compound  case  functional  remark  result
the reaction Mo(CH2CCH2)Cp(CO)2* → MoCp(CO)2* + CH2CCH2* on Mo(111)  -  RPBE//rev-vdW-DF2  this method puts whole depositions too far uphill  ΔE of reaction with adsorbates at infinite separation -0.02 eV
CH3 on unpassivated CoSi2(111), Si-Co-Si trilayer-terminated  coverage 0.91 per nm², intact  r²SCAN+rVV10  -  slab deformation energy 0.13 eV; ΔE_def of the adsorbate 0.32 eV; interaction energy of the deformed adsorbate and surface -2.84 eV; Ec^nl contribution to E_ads -0.14 eV; zero-point vibrational energy difference upon adsorption 0.17 eV; highest-frequency harmonic mode of the adsorbate 3108 1/cm